Computed values

Task: estimate the LAK on r2SCAN geometries result for an O atom (bonded to 2 In and 1 Zn; 3.94 Å from the defect) at an O vacancy (charge +2; the missing O was bonded to 2 In and 1 Zn; nearest metals In at 1.9 Å, In at 2.3 Å, Zn at 2.4 Å, Ga at 3.4 Å and Ga at 3.5 Å) in amorphous InGaZnO4 (remark: such values missed their lab check; a learned potential made the glass; includes a lasting rearrangement of the glass).
Answer: oxygen-17 quadrupolar coupling C_Q 3.43 MHz